Computed values

Sr2ScPd3As4 (space group P-4m2)
functional: r2SCAN meta-GGA
remark: metallic, and in good metals electrons carry most of the heat
ratio of bulk modulus to shear modulus: 2.96
compressional wave velocity: 4.30 km s⁻¹
transverse elastic wave velocity v_t: 2.07 km s⁻¹
mean acoustic wave velocity: 2.33 km s⁻¹
Debye temp.: 252 K
glass limit of κ_lat: 0.62 W m⁻¹ K⁻¹

Ti3NbC2P2 (space group P3m1)
functional: r2SCAN meta-GGA
remark: metallic, and in good metals electrons carry most of the heat
ratio of bulk modulus to shear modulus: 1.47
compressional wave velocity: 8.67 km s⁻¹
transverse elastic wave velocity v_t: 5.18 km s⁻¹
mean acoustic wave velocity: 5.73 km s⁻¹
Debye temp.: 729 K
glass limit of κ_lat: 1.9 W m⁻¹ K⁻¹

C₂S₂ScTi₃ (space group P3m1)
functional: r2SCAN meta-GGA
remark: metallic, and in good metals electrons carry most of the heat
ratio of bulk modulus to shear modulus: 1.31
compressional wave velocity: 8.93 km s⁻¹
transverse elastic wave velocity v_t: 5.50 km s⁻¹
mean acoustic wave velocity: 6.06 km s⁻¹
Debye temp.: 766 K
glass limit of κ_lat: 2.0 W m⁻¹ K⁻¹

YNiCu4 (space group P-6m2)
functional: r2SCAN meta-GGA
remark: metallic, and in good metals electrons carry most of the heat
ratio of bulk modulus to shear modulus: 2.43
compressional wave velocity: 5.12 km s⁻¹
transverse elastic wave velocity v_t: 2.64 km s⁻¹
mean acoustic wave velocity: 2.95 km s⁻¹
Debye temp.: 363 K
glass limit of κ_lat: 0.99 W m⁻¹ K⁻¹

H₂Na₃NpO₆ (space group Fdd2)
functional: r2SCAN meta-GGA
ratio of bulk modulus to shear modulus: 2.68
compressional wave velocity: 3.73 km s⁻¹
transverse elastic wave velocity v_t: 1.86 km s⁻¹
mean acoustic wave velocity: 2.09 km s⁻¹
Debye temp.: 267 K
glass limit of κ_lat: 0.76 W m⁻¹ K⁻¹

AgAu₂BaGa₂ (space group P-3m1)
functional: r2SCAN meta-GGA
remark: metallic, and in good metals electrons carry most of the heat
ratio of bulk modulus to shear modulus: 2.75
compressional wave velocity: 3.28 km s⁻¹
transverse elastic wave velocity v_t: 1.62 km s⁻¹
mean acoustic wave velocity: 1.82 km s⁻¹
Debye temp.: 192 K
glass limit of κ_lat: 0.45 W m⁻¹ K⁻¹

B₆Co₂₁Cr₂ (space group Fm-3m)
functional: r2SCAN meta-GGA
remark: metallic, and in good metals electrons carry most of the heat
ratio of bulk modulus to shear modulus: 2.24
compressional wave velocity: 6.38 km s⁻¹
transverse elastic wave velocity v_t: 3.38 km s⁻¹
mean acoustic wave velocity: 3.77 km s⁻¹
Debye temp.: 527 K
glass limit of κ_lat: 1.6 W m⁻¹ K⁻¹

AgCo₆P₄ (space group P-6m2)
functional: r2SCAN meta-GGA
remark: metallic, and in good metals electrons carry most of the heat
ratio of bulk modulus to shear modulus: 2.13
compressional wave velocity: 6.73 km s⁻¹
transverse elastic wave velocity v_t: 3.61 km s⁻¹
mean acoustic wave velocity: 4.03 km s⁻¹
Debye temp.: 537 K
glass limit of κ_lat: 1.5 W m⁻¹ K⁻¹